Cs2LiRhI6 (P-3m1)
functional: r2SCAN+rVV10
calculated band gap: 1.34 eV

Au5In3 (#65)
functional: r²SCAN
colour CIELAB (L*): 91
colour CIELAB (a*): 0.00
colour CIELAB (b*): 2
colour CIELAB (C*): 2

CaSb3O4Br3 (#107)
functional: r2SCAN+rVV10
formation energy: -1.59 eV/atom

La5In2 (#15)
functional: r²SCAN
nearest neighbours (La–In): 3.31 Å